DFT results

Compound	Space group	Method	Result
RbCeP2S6	P21/c	r2SCAN+rVV10	mean Bader atomic volume of rubidium 27.4 Å³; mean Bader atomic volume of cerium 20.2 Å³; mean Bader atomic volume of phosphorus 10.6 Å³; mean Bader atomic volume of sulfur 29.6 Å³
Ba3Rh2Hg2	C2/m	r2SCAN meta-GGA	abs. cross section per particle volume (small sphere in water, 400–700 nm) 21 μm²/μm³; abs. cross section per particle volume (small sphere in water, 700–1350 nm) 7.9 μm²/μm³
CeCsS2F	P2_1/m, monoclinic	r2SCAN+rVV10	V/N 29.8 Å³/atom
Au3Y10As8O10	I4, tetragonal	r2SCAN meta-GGA	Y 4d partial density of states at the Fermi level per eV per Y atom 0.017; Au 5d partial density of states at the Fermi level per eV per Au atom 0.073; As 4s partial density of states at the Fermi level per eV per As atom 0.020; As 4p partial density of states at the Fermi level per eV per As atom 0.11; O 2p partial density of states at the Fermi level per eV per O atom 0.002